First-principles data

When the reaction [C6H5N]H* + ZnEt2 → [C6H5N]ZnEt* + C2H6 (ZnEt2 = diethylzinc) at a full inhibitor layer of aniline (bound by aniline → C6H6N* + ½ H2; 4.5 per nm²), less one molecule per cell, on clean (100)-oriented TiN surface (supercell area of 1.78 nm²) is calculated with rev-vdW-DF2//r2SCAN+rVV10 (remark: not checked against measurements; its electronic state is in doubt), the ETS − EIS, with the adsorbed state as initial state (IS) is 1.76 eV and the ΔEr for forming the adsorbed products from the non-interacting reactants is -1.38 eV. When the reaction O-H* + Mn(EtCp)2 → O-Mn(EtCp)* + EtCpH (Mn(EtCp)2 = bis(ethylcyclopentadienyl)manganese) on amorphous SiO₂ with 4.1 OH/nm² (supercell area of 1.45 nm²) is calculated with r2SCAN+rVV10 (remark: this method missed its lab check on barriers; includes a change of spin, on which the methods differ by about 1 eV; one patch of a glass that a learned potential made; the slab has a lower form), the ETS − EIS, with the adsorbed state as initial state (IS) is 0.74 eV. We ran rev-vdW-DF2//r2SCAN+rVV10 on the reaction MoO2Cl2 → MoO2Cl(H)* + Cl* (addition of the surface's O-H to its oxo ligand, with what it took from the surface in brackets, in which further bonds part too) on amine-functionalized monoclinic HfO₂(001) bearing 3.8 bridging NH₂ and 3.8 bridging OH groups per square nanometer (supercell area of 1.06 nm²) (remark: r2SCAN+rVV10 missed its lab check on barriers; a lower path may exist; the saddle may be that of another motion; the slab has a lower form) and found that its ETS − EIS, with the adsorbed state as initial state (IS) is 1.12 eV and its transition-state energy relative to the separated reactants is -0.40 eV. We ran HSE06-D3(BJ)//r2SCAN+rVV10 on the reaction N-H* + MoCl5 → N-MoCl4* + HCl at a full inhibitor layer of butyltrihydroxysilane (bound by Si(nBu)(OH)3 + NH2* → SiC4H11O3* + NH3; 3.4 per nm²) on a-Si₃N₄ with an areal density of 4.3 per nm² for NH₂ and 4.3 per nm² for NH (supercell area of 1.16 nm²) (remark: not checked against measurements; a higher saddle may lie on the way; from a constrained structure, not a true saddle; its edge-sharing tetrahedra may be unusually reactive; its electronic state is in doubt; one patch of a glass that a learned potential made; the slab has a lower form) and found that its ETS − EIS, with the adsorbed state as initial state (IS) is 2.77 eV. We ran r2SCAN+rVV10 on the reaction O-H* + HfCp(NMe2)3 → O-Hf(NMe2)3* + CpH (HfCp(NMe2)3 = (cyclopentadienyl)tris(dimethylamido)hafnium) on Si(100)-(2×1) surface with one OH and one H per dimer and all OH groups aligned on one side of the row (supercell area of 1.18 nm²) (remark: this method missed its lab check on barriers; a higher saddle may lie on the way; a lower path may exist) and found that its ETS − EIS, with the adsorbed state as initial state (IS) is 1.02 eV and its transition-state energy relative to the separated reactants is 0.03 eV. We ran RPBE//r2SCAN+rVV10 on the reaction Hf(MeCp)2Me2 → Hf(MeCp)2Me* + Me* (Hf(MeCp)2Me2 = dimethylbis(methylcyclopentadienyl)hafnium) on clean (0001) surface of ruthenium (supercell area of 1.57 nm²) (remark: r2SCAN+rVV10 missed its lab check on barriers; a higher saddle may lie on the way; a lower path may exist; the adsorbed molecule has a nearly broken bond) and found that its ETS − EIS, with the adsorbed state as initial state (IS) is 0.26 eV.